Simulation summary

formula	case	method	remark	E_seg at the most favorable segregation site, relative to a substitutional site in bulk Mo (negative if bound) [eV]
Ge at a Σ3(110) twist GB in bcc Mo	A = 0.84 nm² per solute	r²SCAN	this method missed its lab check	-0.19